DFT results

1. orthorhombic CdHg4STe4 in Imm2, (100) surface, film thickness 4.5 Å: GAM (remark: doubtful: it includes the strain energy of another functional's geometry) specific surface energy 0.1 J/m^2
2. hexagonal Fe3SiZr2 in P63/mmc, (10-10) surface, film thickness 4.3 Å: DFT (PBEsol) specific surface energy 2.6 J/m^2
3. tetragonal MgPt4Sc5 in P4/mmm, (110) surface, film thickness 9.4 Å: DFT (PBEsol) specific surface energy 1.3 J/m^2
4. VMnAl2 in F-43m, (110) surface, 16.6 Å film: r2SCAN meta-GGA (remark: doubtful) specific surface energy 0.9 J/m^2